Simulation summary

| Formula | Space group | System | Method | Surface energy σ [J m⁻²] |
|---|---|---|---|---|
| tetragonal GaMg2CuS4 | I-42m | (211) facet | r2SCAN+rVV10 | 0.87 |
| tetragonal InAg5Mg4 | P4/mmm | (105) facet | r²SCAN | 0.86 |